Computed values

Calculations on BaCaSn$_2$Ge$_2$ [#164] with r2SCAN yield a formation energy per atom of -0.56 eV per atom.
With PBEsol, we obtain for TiV$_2$Al [#139] a volume of 14.3 Å^3/atom.
Calculations on Li2GeIrO6 [P2221] with r2SCAN yield a formation energy per atom of -1.53 eV per atom.
Calculations on Mg$_2$ZnSeS$_2$ [#36] with r2SCAN yield a modulus of rigidity (G) of 23 GPa and a Young's modulus E of 61 GPa.